formula	case	method	remark	result
amorphous SiO2 after drying, with exposed, strained Si and a free OH coverage of 1.4 per nm²	tricarbonyl(trimethylenemethane)ruthenium adsorbed, 1.45 nm² cell, gas at 10 Pa	transition-state theory on rev-vdW-DF2//r2SCAN+rVV10	not checked against measurements; one patch of a glass that a learned potential made; the slab has a lower form	log10 of the equilibrium fractional coverage by the intact molecule at 250 °C, ignoring reactions -9.2
β-Si3N4(0001) with 6.0 OH and 6.0 NH per nm²	tetrakis(dimethylamido)hafnium adsorbed on a full inhibitor layer of (dimethylamino)trimethylsilane (bound by SiMe3(NMe2) + H* → SiC3H9* + C2H7N; 2.0 per nm²), 1.50 nm² cell, gas at 10 Pa	transition-state theory on rev-vdW-DF2//r2SCAN+rVV10	not checked against measurements; the slab has a lower form; with estimated vibrations	log10 of the equilibrium fractional coverage by the intact molecule at 250 °C, ignoring reactions -11.7
non-crystalline Al2O3 with 7.2 surface OH groups per square nanometer	tricarbonyl(cycloheptatriene)molybdenum adsorbed on a full inhibitor layer of aniline (bound by aniline + OH* → C6H6N* + H2O; 4.5 per nm²), less one molecule per cell,, 1.11 nm² cell, gas at 10 Pa	transition-state theory on rev-vdW-DF2//r2SCAN+rVV10	not checked against measurements; one patch of a glass that a learned potential made; the slab has a lower form; with estimated vibrations	log10 of the equilibrium fractional coverage by the intact molecule at 250 °C, ignoring reactions -9.0
clean W(110)	dicarbonyl(cyclopentadienyl)(ethyl)ruthenium adsorbed, 1.13 nm² cell, gas at 10 Pa	transition-state theory on optB88-vdW//r2SCAN+rVV10	not checked against measurements	log10 of the equilibrium fractional coverage by the intact molecule at 250 °C, ignoring reactions 0.0
clean Mo(110)	hexanethiol adsorbed, 1.12 nm² cell, gas at 10 Pa	transition-state theory on rev-vdW-DF2//r2SCAN+rVV10	this method missed its lab check on desorption	log10 of the equilibrium fractional coverage by the intact molecule at 250 °C, ignoring reactions 0.0
clean Ru(0001)	MoO2Cl2 adsorbed on a full inhibitor layer of trimethoxy(propyl)silane (bound by Si(nPr)(OMe)3 → SiC6H15O3* + ½ H2; 1.9 per nm²), 1.57 nm² cell, gas at 10 Pa	transition-state theory on r2SCAN+rVV10	not checked against measurements; it binds more strongly between the inhibitors; the adsorbed precursor is ionized, so this holds only at about one per cell; with estimated vibrations	log10 of the equilibrium fractional coverage by the intact molecule at 400 °C, ignoring reactions -5.8
TiN (100), bare	tricarbonyl(2,3-dimethylbutadiene)ruthenium adsorbed on a full inhibitor layer of aniline (bound by aniline → C6H6N* + ½ H2; 4.5 per nm²), less one molecule per cell,, 1.78 nm² cell, gas at 10 Pa	transition-state theory on optB88-vdW//r2SCAN+rVV10	not checked against measurements; with estimated vibrations	log10 of the equilibrium fractional coverage by the intact molecule at 250 °C, ignoring reactions -8.9
clean Cu(111)	TaCl5 adsorbed, 0.88 nm² cell, gas at 10 Pa	transition-state theory on rev-vdW-DF2//r2SCAN+rVV10	this method missed its lab check on desorption	log10 of the equilibrium fractional coverage by the intact molecule at 250 °C, ignoring reactions -4.1